We ran HSE06 on r2SCAN geometries on a hydroxyl's O at interstitial H (charge -1; with two electrons trapped on metals) in amorphous In-Ga-Zn oxide (In:Ga:Zn = 3:1:1) (remark: such values missed their lab check; a learned potential made the glass; most sites may ionize in a larger cell; some sites aren't minima in HSE06; most sites include a lasting rearrangement of the glass; most sites are probably less stable than at charge +1) and found that its mean magnitude of the ¹⁷O quadrupolar coupling constant C_Q over 33 sites is 5.52 MHz, its minimum magnitude of the ¹⁷O quadrupolar coupling constant C_Q over 33 sites is 2.89 MHz, its highest absolute value of C_Q(¹⁷O) across 33 sites is 7.64 MHz, its 1σ width of the distribution of oxygen-17 quadrupolar coupling (C_Q) magnitudes over 33 sites is 1.25 MHz, its magnitude of the ¹⁷O quadrupole coupling constant C_Q (e²qQ/h), mean of 9 sites bonded to 2 In is 5.92 MHz and its ¹⁷O NMR quadrupolar coupling magnitude abs(C_Q), averaged over the 10 sites with 2 O–In and 1 O–Zn bonds each is 5.37 MHz.
When polar orthorhombic Hf0.5Zr0.5O2 (space group 29) with a cation-site Sn fraction of 6.25% (film orientation (001), biaxial strain +2%, one Hf15Zr15Sn2O64 SQS, switching path: uniform, via tetragonal) is calculated with r2SCAN+rVV10 (remark: the tetragonal structure is no minimum here, so the path may pass by others), the cell volume per cation at the saddle point is 34.60 Å^3 and the calculated E_gap (at the transition state) is 4.63 eV.
We ran a mean-field microkinetic model on optB88-vdW//rev-vdW-DF2 (worse than guessing on published processes) on Ru(EtCp)2 + H2O thermal ALD of Ru on an Ru(10-11) substrate (doses: 10 Pa for 2 s then 100 Pa for 10 s, with 5 s purges) (remark: this model missed its lab check; the model has no sink for the precursor's carbon, so any that stays limits growth; no sign that the precursor is stable) and found that its atomic layer deposition window, upper temperature (scanned 50–400 °C) is 400 °C.
When a Ta atom occupying a Zr lattice site (Ta_Zr) in monoclinic ZrO2 is calculated with hybrid DFT (HSE06) (remark: spin-orbit coupling matters here, and is left out; less sure for a partly filled d or f shell; a lower state may be missing; the host's gap may be too narrow; this method missed its lab check), the charge-state transition level (0/-1) under the CBM is 0.28 eV.
When an ordered monolayer of the alcohol C18H38O (R-OH → RO* + ½ H2, R = octadecyl) on pristine (111) facet of Rh (4.02 molecules per square nanometre, with 1 in the computational cell) is calculated with rev-vdW-DF2 (remark: not checked against measurements), the average reaction energy per adsorbate (uncoated surface and gas as reference, negative = favourable) is -1.85 eV, the ΔE_rxn per unit area (vs uncoated surface + gas, negative if exothermic) is -7.4 eV/nm² and the bare-substrate work function is 5.49 eV.
We ran HSE06 on r2SCAN geometries on an O atom (bonded to 2 In and 1 Ga; 4.00 Å from the defect) at interstitial H (charge +1; as a hydroxyl; nearest metals Ga at 2.4 Å, In at 2.6 Å, In at 2.7 Å, In at 2.9 Å and In at 3.1 Å) in amorphous In-Ga oxide (In:Ga = 3:1) (remark: such values missed their lab check; a learned potential made the glass) and found that its ¹⁷O quadrupole coupling constant (C_Q) is 3.61 MHz.
We ran r2SCAN on HSE06 geometries on a Si atom occupying a B lattice site (Si_B) in c-BN (charge 0, spin 1/2, about C3v symmetry, nucleus: N with 3 B at 1.58 Å and 1 Si at 1.69 Å, 1.69 Å from the atom with the most spin) (remark: this charge is never the stable one; the cell is far too small for this state; in a test radical the isotropic part was over 25% off the all-electron value) and found that its isotropic part of the nitrogen-14 hyperfine tensor is 23.6 MHz and its dipolar hyperfine coupling T of ¹⁴N (A∥ = A_iso + 2T) is 0.07 MHz.
When an As atom occupying a Si lattice site neighboring a Sc atom occupying a Si lattice site (As_Si–Sc_Si) in 4H-SiC (P63mc) (hk configuration on Si sites, total magnetic moment 1 μ_B for q = +1 and 0 μ_B for q = 0) is calculated with hybrid DFT (HSE06) (remark: such energies were too low in their lab check), the classical (Franck-Condon) emission energy for radiative electron capture at charge +1 is 2.49 eV and the Franck-Condon photoionization energy for hole release from charge +1 is 0.65 eV.
When wurtzite ZnO with Na on 8.33% of the cation sites and Y on 8.33% of the cation sites (stress-free, one quasi-random Zn40Na4Y4O48 cell, uniform polarization reversal through the layered hexagonal structure) is calculated with r2SCAN+rVV10 (remark: this method missed its lab check; real films switch at far lower fields), the intrinsic coercive field from the maximum slope of the switching path, forward is 10.6 MV/cm and the backward-switching intrinsic Ec, from the steepest gradient of the energy–polarization path is 10.3 MV/cm.
We ran HSE06//r2SCAN+rVV10 on the reaction O(surface) + 2 HBr(g) → 2 Br(surface) + H2O(g) on initially bare tetragonal SrTiO3(001), SrO-ended, after replacing 0.8 O per nm² by 2 Br each (1.21 nm² cell) (remark: not checked against measurements) and found that its avg. reaction energy, zero to current coverage is -3.83 eV.
When an O atom (in HIOSb; bonded to H and Sb; accepting an H bond from O, donating an H bond to O) of the adsorbed product of the step O-SbI2* + H2O → O-SbI(OH)* + HI (earlier: SbI3 binds at O-H and loses I as HI) on α-cristobalite SiO2(101) surface with 4.9 single silanol groups per nm² (surface coverage 0.61 nm⁻²) is calculated with r2SCAN+rVV10 (remark: the product may have lower forms), the length of the O–H bond is 0.98 Å, the length of the O–Sb bond is 1.95 Å, the H···A contact length of the accepted hydrogen bond (D = O) is 1.84 Å, the H···O hydrogen-bond length (as donor) is 1.88 Å and the z coordinate relative to the highest non-hydrogen atom of the slab without adsorbate is 1.5 Å.
When the aqueous cleavage of the Si-H bond of SiH(GeH3)2-H (a cluster model of SiGe) by acid hydrolysis with H3O⁺ (3 further explicit waters, etchant at 1 mol/L, direct path with no adduct) is calculated with ωB97M-V/C-PCM//B3LYP-D4 (remark: this method missed its lab check; probably too high, as the hydronium must stay beside the bond), the Gibbs free energy of association of the separated reactants into the reactant complex at 25 °C is 54.0 kJ/mol, the ΔG‡ vs. separated reactants (Si–O formation, Si–H cleavage, 3 H transfers, 25 °C) is 151.7 kJ/mol and the ΔGPC relative to isolated reactants (T = 25 °C) is 1.0 kJ/mol.
We ran r2SCAN molecular dynamics on one impact of a neutral 25 eV Ar atom on (111) face of silicon with one chlorine atom bonded to each outermost atom (incident at 0° to the surface normal, trajectory 1.72 Å from Cl (height 2.1 Å above the top) and 1.72 Å from a top-level Si, 0 K slab) (remark: one trajectory, not a mean) and found that its final kinetic energy of the remaining atoms after 702 fs is 5.22 eV, its potential energy change at the end of the simulation (702 fs) is 5.08 eV and its cumulative energy removed by heat-bath damping at the end of the run (t = 702 fs) is 11.96 eV.
We ran rev-vdW-DF2//r2SCAN+rVV10 on the reaction O(surface) + H2S(g) → S(surface) + H2O(g) on pristine a-Al2O3 after substitution of S for 2.7 O/nm² (1.11 nm² surface cell) (remark: not checked against measurements; a rebuilt layer, which a real surface needn't reach; one patch of a glass that a learned potential made) and found that its avg. reaction energy, zero to current coverage is 0.26 eV and its incremental reaction energy, averaged from 0.9 per nm² up to this coverage is 0.28 eV.
We ran r2SCAN+rVV10 on Ta(NMe2)5 adsorbed on hydroxylated monoclinic HfO2(001), with 7.6 bridging OH per nm² (intact molecule, surface coverage 0.95 nm^-2) and found that its shortest H-Hf bond length between adsorbate and surface is 2.57 Å, its largest Δr(Ta–N) upon adsorption is 0.029 Å and its largest Δr(C–H) upon adsorption is 0.013 Å.
We ran LC-ωPBE-D3(BJ)/SMD//B3LYP-D4 on the oxidation of the Si–Ge bond in SiH3-GeH3 (a cluster model of SiGe) by aqueous H2O2 in the presence of F⁻ (3 additional explicit water molecules, 1 M preassociated etchant, stepwise oxidation) (remark: this method missed its lab check) and found that its Gibbs free energy of association of the separated reactants into the reactant complex at 25 °C is 22.9 kJ/mol, its Gibbs energy change at 25 °C on going from the separated reactants to transition state 1 (Si-O formation accompanied by 2 H transfers) is 78.6 kJ/mol, its Gibbs free energy of the intermediate (adduct) relative to the separated reactants at 25 °C is 79.6 kJ/mol, its relative free energy ΔG of transition state 2 (H transfer accompanying Ge–O formation and rupture of Si–Ge and O–O) at 25 °C with the separated reactants taken as zero is 126.4 kJ/mol and its ΔGPC relative to isolated reactants (T = 25 °C) is -394.5 kJ/mol.
When an ordered monolayer of the phosphonic acid C7H9O3P (R-PO(OH)2 → RPO3H* + ½ H2, R = benzyl) on pristine (110) facet of Mo (3.58 molecules per square nanometre, with 1 in the computational cell) is calculated with optB88-vdW on rev-vdW-DF2 geometries (remark: not checked against measurements), the average reaction energy per adsorbate (uncoated surface and gas as reference, negative = favourable) is -3.33 eV.
When the O atom (of those within 4 Å) whose 1s level changes most at interstitial H (charge -1) in amorphous In-Ga-Zn oxide (In:Ga:Zn = 2:1:3) is calculated with HSE06 ΔSCF on r2SCAN geometries (remark: not checked against measurements; a learned potential made the glass; without the cell's charged background, about 0.2 eV higher per unit of positive charge; some sites aren't minima in HSE06; some sites include a lasting rearrangement of the glass; most sites probably have a lower form), the ΔEB(O 1s) relative to the O average in the defect-free film (mean of 28 sites) is -0.32 eV, the shift in O 1s core-electron binding energy (ΔCEBE) from the O average of the film without defects, minimum of 28 sites is -0.96 eV, the highest O 1s core-level shift among 28 sites, relative to the mean O 1s binding energy of the defect-free film is 0.46 eV, the O 1s core-level binding energy shift relative to the O average in the defect-free film, averaged over the 3 sites bonded to 1 Ga and 3 Zn is -0.21 eV, the O 1s core-level binding energy shift relative to the O average in the defect-free film, averaged over the 3 sites bonded to 2 In and 1 Ga is -0.65 eV and the O 1s core-level binding energy shift relative to the O average in the defect-free film, averaged over the 3 sites bonded to 2 In and 1 Zn is -0.64 eV.
We ran DD-r2SCAN on a Ge atom occupying an Y lattice site neighboring a Ge atom occupying an Y lattice site (Ge_Y–Ge_Y) in cubic Y2O3 (Ia-3) (energetically preferred configuration in each charge state) (remark: not checked against measurements) and found that its relaxation volume ΔV_rel of the +2 charge state, Fermi energy at the valence band edge is -21.1 Å^3, its ΔV_rel (q = +2, EF = EC) is -11.8 Å^3, its lower bound over defect orientations of the formation energy change per unit tensile biaxial strain in the (001) plane, charge +2, Fermi level at VBM is 116 meV/%, its largest (most positive) strain derivative of the formation energy among defect orientations, (001) biaxial tension, charge state +2, Fermi level at the valence band maximum is 281 meV/%, its minimum ∂E_form/∂ε over orientations, uniaxial tension along [110] with lateral relaxation, charge state +2, Fermi level at Ev is -11 meV/% and its max. dE_f/dε over orientations (uniaxial stress ∥ [110], tensile ε > 0, q = +2, EF = E_VBM) is 127 meV/%.
When an Al atom occupying a C lattice site (Al_C) in Si2CN4 (Aea2) is calculated with hybrid DFT (HSE06) (remark: the carriers may be the host's own; a charge may not be stable; a further charge may be stable; not checked against measurements), the minimum stable charge q_min is -3 e.
When loss of one H atom from adsorbed Ni(CH2CHCH2) to the surface, forming Ni(CH2CHCH)* and H*, on Al-terminated Ni2Al3(10-11) is calculated with optB88-vdW//rev-vdW-DF2 (remark: the same calculation in rev-vdW-DF2 missed its lab check), the ETS − EIS, with the adsorbed reactant as initial state is 1.03 eV.
When Si(OSiH3)F2–OSiH3 + H2O (aqueous Si–O cleavage, SiO2 cluster model) (1 further explicit water, in pure water, associative path) is calculated with ωB97M-V/SMD//B3LYP-D4 (remark: this method missed its lab check), the Gibbs free energy of activation ΔG‡ at 25 °C for the greatest climb from the reactants or any previously reached minimum is 71.4 kJ/mol and the log10 of the Eyring rate constant per bond (s⁻¹) in pure water at 25 °C is 0.3.
We ran rev-vdW-DF2 on CH3CH(CH3)NC(CH2)NCH(CH3)CH3* → CH3CH(CH3)NC(CH)NCH(CH3)CH3* + H* on Co/Si-terminated CoSi2(110) (remark: not checked against measurements) and found that its energy change of the surface reaction, each species adsorbed on its own is -0.13 eV.
We ran DFT (PBEsol) on Cu substituting for Mo at the tetragonal MoSi2(110)/Ta-terminated WC-type TaN(0001) coincidence interface (1 solute per 0.71 nm², 4:9 surface unit cell match, twist angle 0.1°, TaN strain 2.8% and 2.5%) (remark: the same calculation in r2SCAN missed its lab check; an idealized interface, with no sites tried inside the TaN; the conductor would break within itself first) and found that its Rice-Wang change in work of separation per solute atom, solute on the MoSi2 fracture surface (negative if embrittling) is -0.60 eV.